DFT results

We ran DFT-r2SCAN on Pb_Mg in hcp Mg (on 1 of 36 sublattice sites) (remark: doubtful: the k-mesh, or the interpolation on it, may be too coarse) and found that its unit cell dimension a is 3.186 angstrom and its unit-cell parameter c is 5.131 angstrom.

We ran DFT-r2SCAN on Si_Al in ordered In0.25Ga0.5Al0.25As in Pm, no. 6 (on 1 of 4 sublattice sites) and found that its unit cell dimension a is 7.115 angstrom, its lattice parameter b is 4.096 angstrom, its unit-cell parameter c is 7.073 angstrom, its average distance from the dopant site to its 4 nearest neighbors is 2.418 angstrom and its relative change in volume per atom is 0.559 %.

When Fe substituting for Co in YCoGa5 in P4/mmm (1 in 4) is calculated with DFT-r2SCAN, the unit cell dimension a is 4.183 angstrom, the unit-cell parameter c is 6.774 angstrom, the average distance from the dopant site to its 8 nearest neighbors is 2.438 angstrom and the relative change in volume per atom is 0.223 %.

When MgZnS2 in Pmn21 is calculated with DFT-r2SCAN, the unit cell dimension a is 3.906 angstrom, the lattice parameter b is 6.811 angstrom and the unit-cell parameter c is 6.344 angstrom.